Calculated properties

HSEsol gives Cd2ZnSeTe2 (100) [I-4m2] (8.8 Å film) an ionization energy of 5.8 eV. HSE06 hybrid DFT predicts that Ga3N2P [C2] has a formation energy of -0.4 eV per atom. PET-OMat-S (machine-learned potential) gives Sc3Ni3LiZn2Al3 [Imm2] a transverse speed of sound in a polycrystal of 3.053 km/s and an elastic Debye temperature of 413.2 K. HISS gives La3FeAl3Si2 [P-62m] a density of states within about 0.2 eV of the Fermi level of 0.317 states/eV per atom. HISS predicts that CaTi2O4-type MgAl2O4 has a computed widest gap near the Fermi level of 8.698 eV and a computed gap between filled and empty levels of 8.698 eV. BEEF-vdW predicts that Hf3TiSe4Te4 [P3m1] has a density of states within about 0.4 eV of the Fermi level of 0.352 states/eV per atom. vdW-DF-C09 predicts that Sr2P2O7 (110) [C2/m] (11.4 Å film) (remark: doubtful: it includes the strain energy of another functional's geometry) has a surface energy of 0.7 J/m². Hartree-Fock predicts that Hf2ZrSnO8 [P-42m] has an energy of mixing from Zr3SnO8 and Hf3SnO8 in the P-43m structure of -1.064 meV/atom. HSE06 hybrid DFT gives the neutral Pt vacancy (next to 4 Ag and 8 Pt) in Pt6AgSn [P4/mmm] (32-atom cell) a density of states within about 0.4 eV of the Fermi level of 0.647 states/eV per atom. r2SCAN meta-GGA gives NiCu (10-10) [P6_3/mmc] (6.4 Å film) a magnetic moment of 0.3 μB per atom. MACE-MPA-0 (machine-learned potential) predicts that a Fe atom occupying a Ni lattice site in Pt7Ni [Fm-3m] (1 in 4) has a substitution energy of -0.7 eV. WC gives Ru2RhAl3 (10-10) [P-3m1] (10.9 Å film) a density of states within about 0.2 eV of the Fermi level of 0.616 states/eV per atom.